DFT results

Al7Ni (space group I4/mmm)
functional: MACE-MPA-0 (machine-learned potential)
ΔE_f: -0.10 eV per atom

tetragonal TlInTe2 (space group I4/mcm)
functional: BLYP
ΔE_f: -0.44 eV per atom

SSe3W2 (space group P3m1), S_i^{0}, 24-atom cell
functional: PBE+D3(BJ)
displacement d_max of the most displaced host atom: 1.423 Å

AsGa3In4P6 (space group Cm), C_P (site 5 of 6), 1 in 12
functional: PBE
remark: doubtful: it includes the strain energy of another functional's geometry
substitution energy: 3.16 eV

Co2MnSi, (110) surface slab, about 8 Å thick
functional: r2SCAN
average DOS within approximately ±0.2 eV of the Fermi level: 0.467 states/eV per atom
spin polarization near the Fermi level: 27.76 %
largest local magnetic moment (spin contribution): 3.594 μ_B

Ga3Al3PSb5 (space group P3m1), neutral Al vacancy (site 1 of 3), 36-atom cell, from the pure elements
functional: PBEsol
remark: doubtful: it includes the strain energy of another functional's geometry
formation enthalpy: 1.84 eV

cubic gallium arsenide, (110)-oriented surface, 10.1 Å film
functional: RPBE
E_vac − E_VBM: 4.83 eV
experiment: ionisation energy 5.56 eV ((110) face)

Ga4Se3Te (space group P3m1)
functional: MACE-MPA-0+D3(BJ) (machine-learned potential)
Hill-averaged shear modulus G_H: 19.43 GPa
Hill-averaged Young's modulus: 48.99 GPa
elastic modulus C11: 77.25 GPa
elastic modulus C12: 22.80 GPa
elastic modulus C13: 16.12 GPa
elastic modulus C33: 50.67 GPa

GaP2Sc (space group P-4m2)
functional: PBEsol
calculated VBM–CBM gap: 0.76 eV

NbS4W, isolated sheet
functional: revPBE
workfunction: 5.83 eV

rhombohedral tungsten disulfide, isolated sheet, 3 layers
functional: LDA (VWN)
calculated minimum direct band gap: 1.739 eV
experiment: bulk WS2 (3R, R3m): smallest direct gap 2.06 eV (77 K, A exciton transition energy, exciton binding not added)

MgO6Zn5 (space group R3), Cl_O (site 4 of 4), 16.7% Cl
functional: r2SCAN
cell length a: 5.817 Å
c-axis lattice parameter: 16.43 Å
mean dopant-site bond length (CN = 4): 2.454 Å
relative change in mean atomic volume: 12.70 %